ZnCuHf2 (space group Fm-3m) | r²SCAN | highest magnetic moment on any atom 0.25 μ_B | magnetization 0.16 T | absolute value of the spin polarization at EF 73 % | energy advantage of parallel spin alignment over the best alternative arrangement 19 meV per magnetic atom